Computed values

With DD-PBE0 on HSE06 geometries, we obtain for Ga on Mg's site next to a vacancy of Mg in MgO [Fm-3m] (charge +1, spin 1, about C2v symmetry, nucleus: Mg with 6 O at 2.01 to 2.23 Å, 2.23 Å from the atom with the most spin, mean of 2 alike) a C_Q(²⁵Mg) of 7.10 MHz and a Voronoi atomic spin population ρ of 0.010 electrons.
Calculations on Mg on Ge's site in α-quartz GeO2 [P3121] (charge -1, spin 1/2, about C2 symmetry, nucleus: Mg with 4 O at 1.87 to 1.97 Å, part of the defect, 1.96 Å from the atom with the most spin) with DD-PBE0 on HSE06 geometries yield a C_Q(²⁵Mg) of 14.9 MHz and a Voronoi atomic spin population ρ of -0.011 electrons.
Calculations on Mg on Al's site in theta-Al2O3 [C2/m] (charge 0, spin 1/2, on the Al site with 6 O at a mean 1.93 Å, about C1 symmetry, nucleus: Mg with 6 O at 1.96 to 2.12 Å, part of the defect, 2.12 Å from the atom with the most spin) with DD-PBE0 on HSE06 geometries (remark: HSE06, which gave the structure, may spread the hole too far) yield a C_Q(²⁵Mg) of 8.15 MHz and a Voronoi atomic spin population ρ of -0.004 electrons.
With PBEsol on HSE06 geometries, we obtain for B on Si's site next to Mg on Si's site in 4H-SiC [P63mc] (4H polytype, charge +1, spin 1, on the quasi-cubic site of Si and the quasi-cubic site of Si, about C1 symmetry, nucleus: Mg with 4 C at 2.15 to 2.29 Å, part of the defect, 2.15 Å from the atom with the most spin) (remark: the sign means little, as η is near 1) a C_Q(²⁵Mg) of -3.07 MHz.
With DD-PBE0 on HSE06 geometries, we obtain for the magnesium–carbon complex (MgB–CN) in h-boron nitride [P6_3/mmc, #194] (at the measured lattice, charge +1, spin 1/2, about Cs symmetry, nucleus: Mg with 3 N at 2.01 to 2.10 Å and 1 C at 2.10 Å, part of the defect, 2.01 Å from the atom with the most spin) a C_Q(²⁵Mg) of -13.4 MHz and a Voronoi atomic spin population ρ of 0.006 electrons.
With PBEsol on HSE06 geometries, we obtain for the yttrium–magnesium complex (YHf–MgHf) in monoclinic hafnium(IV) oxide (charge 0, spin 1/2, about C1 symmetry, nucleus: Mg with 6 O at 1.98 to 2.30 Å, part of the defect, 2.3 Å from the atom with the most spin) (remark: the sign means little, as η is near 1) a C_Q(²⁵Mg) of -4.28 MHz.